Computed values

Crystal; Space group; System; Method; Remark; Result
c-silicon; -; Au_Si-Mn_i associate, charge 0, spin 2, about Cs symmetry, nucleus: Si with 4 Si at 2.33 to 2.36 Å, 4.83 Å from the atom with the most spin, mean of 2 alike; HSE06; sensitive to the k-mesh; "Voronoi spin population of the atom 0.012 electrons; PAW-sphere s spin population of the atom 0.003 electrons; PAW-sphere p spin population of the atom 0.004 electrons; d-projected spin magnetization within the atom's PAW sphere 0.001 electrons"
o-hafnia; Pca21, #29; Sc_Hf-H_i associate, charge -1, spin 1/2, about C1 symmetry, nucleus: Hf with 7 O at 2.04 to 2.26 Å, 2.6 Å from the atom with the most spin; DD-PBE0 on HSE06 geometries; "this charge is never the stable one; the electron may be partly the host's own"; Voronoi spin population of the atom 0.187 electrons
ZrSiO4; I41/amd; F on O's site next to a vacancy of O, charge -2, spin 1/2, about Cs symmetry, nucleus: O with 1 Si at 1.62 Å and 2 Zr at 2.13 to 2.26 Å, 3.88 Å from the atom with the most spin, mean of 2 alike; r2SCAN on HSE06 geometries; -; Voronoi spin population of the atom 0.021 electrons
hexagonal La2O3; P-3m1; Hf on La's site next to a vacancy of O, charge -3, spin 1, on the O site with 4 La at a mean 2.39 Å, about Cs symmetry, nucleus: La with 7 O at 2.39 to 2.82 Å, 6.58 Å from the atom with the most spin; HSE06; the ground state is unsure; "Voronoi spin population of the atom -0.010 electrons; PAW-sphere p spin population of the atom -0.001 electrons; d-projected spin magnetization within the atom's PAW sphere -0.005 electrons"
zincblende gallium(III) phosphide; F-43m, #216; Si_Ga-V_Ga associate, charge 0, spin 1, about Cs symmetry, nucleus: Ga with 4 P at 2.35 to 2.38 Å, 2.35 Å from the atom with the most spin, mean of 2 alike; HSE06; -; "Voronoi spin population of the atom 0.011 electrons; PAW-sphere s spin population of the atom -0.003 electrons; d-projected spin magnetization within the atom's PAW sphere 0.010 electrons"
HfZrO4; Pc; La on Zr's site next to Sr on Hf's site, polar orthorhombic phase, Hf and Zr in alternate (001) planes, charge 0, spin 1/2, about C1 symmetry, nucleus: La with 8 O at 2.20 to 2.91 Å, part of the defect, 4.7 Å from the atom with the most spin; HSE06; the defect's images may have set the spin's place; "Voronoi spin population of the atom 0.007 electrons; PAW-sphere s spin population of the atom 0.001 electrons; PAW-sphere p spin population of the atom 0.005 electrons; f-projected spin magnetization within the atom's PAW sphere 0.001 electrons"
β-Si3N4; P63/m; Pd on Si's site, charge 0, spin 1, about C1 symmetry, nucleus: Si with 4 N at 1.69 to 1.74 Å, 3.1 Å from the atom with the most spin; r2SCAN on HSE06 geometries; the ground state is unsure; Voronoi spin population of the atom 0.007 electrons
4H-SiC; P63mc; S on C's site next to vanadium (V, which isn't a vacancy) on Si's site, 4H polytype, charge +1, spin 1, on the quasi-cubic site of C and the quasi-cubic site of Si, about C3v symmetry, nucleus: V with 4 C at 1.98 to 2.48 Å and 1 S at 2.31 Å, part of the defect and with the most spin; PBEsol on HSE06 geometries; -; Voronoi spin population of the atom 1.557 electrons
monoclinic zirconium dioxide; -; Pd_Zr defect, charge +1, spin 1/2, about C1 symmetry, nucleus: Zr with 7 O at 2.05 to 2.36 Å, 2.36 Å from the atom with the most spin; r2SCAN on HSE06 geometries; a lower, rearranged state exists; Voronoi spin population of the atom -0.010 electrons
α-aluminum oxide; R-3c, #167; Hf_Al-Si_Al associate, charge -1, spin 1/2, about C3 symmetry, nucleus: Si with 3 O at 1.87 Å, part of the defect and with the most spin; DD-PBE0 on HSE06 geometries; this charge is never the stable one; Voronoi spin population of the atom 0.490 electrons
hexagonal gallium(III) nitride; -; Mn_Ga-Si_Ga associate, charge 0, spin 5/2, about Cs symmetry, nucleus: Si with 4 N at 1.74 to 1.79 Å, part of the defect, 3.18 Å from the atom with the most spin; HSE06; -; "Voronoi spin population of the atom 0.008 electrons; PAW-sphere s spin population of the atom 0.001 electrons; PAW-sphere p spin population of the atom 0.002 electrons; d-projected spin magnetization within the atom's PAW sphere 0.002 electrons"
rutile titania; -; Al_Ti-F_O associate, charge -1, spin 1/2, about C1 symmetry, nucleus: Ti with 6 O at 1.88 to 2.06 Å, 2.89 Å from the atom with the most spin; PBEsol on HSE06 geometries; -; Voronoi spin population of the atom 0.106 electrons